Simulation summary

[rVV10] CaPd2SiAs [Fmm2]: density of electronic states g(E) within roughly 0.4 eV on either side of the Fermi level = 0.469 states/eV per atom